r2SCAN meta-GGA run on Pr3Cu4Si4 (Immm) (remark: 4f moments left out) finished: net magnetization = 0.00 μ_B/atom
r2SCAN+U run on La11V4O26 (P1) (remark: the magnetic order is undecided) finished: net magnetization = 0.02 μ_B/atom
r2SCAN meta-GGA run on Nb3Sb (I-42m) finished: net magnetization = 0.00 μ_B/atom
r2SCAN meta-GGA run on Pd4Au3In (I4/mmm) finished: net magnetization = 0.00 μ_B/atom
r2SCAN+rVV10 run on ZnAuInSe3 (Cm) finished: net magnetization = 0.00 μ_B/atom
r2SCAN meta-GGA run on Sr3PaO6 (R-3) finished: net magnetization = 0.10 μ_B/atom
DFT (PBEsol) run on B2 AuCd (Pm-3m) finished: net magnetization = 0.00 μ_B/atom
r2SCAN0 run on Y16PdAl15O48 (P-1) (remark: the magnetic order is undecided) finished: net magnetization = 0.01 μ_B/atom
DFT (PBEsol) run on Y3HfO6 (P21/m) finished: net magnetization = 0.00 μ_B/atom
r2SCAN+rVV10 run on T2-MgAl2C2 finished: net magnetization = 0.00 μ_B/atom
r2SCAN+rVV10 run on ZrAsSe (C2/m) finished: net magnetization = 0.00 μ_B/atom
r2SCAN meta-GGA run on MoPd3Pt3 (P63/m) finished: net magnetization = 0.00 μ_B/atom
r2SCAN meta-GGA run on Ti3TaIn2 (P4/mmm) finished: net magnetization = 0.00 μ_B/atom
r2SCAN+rVV10 run on HfTaGe (I4/mmm) finished: net magnetization = 0.00 μ_B/atom
r2SCAN meta-GGA run on Cd5OS4 (I-4) finished: net magnetization = 0.00 μ_B/atom
HSEsol run on Pb7PdGa16Te16Se16 (P1) finished: net magnetization = 0.00 μ_B/atom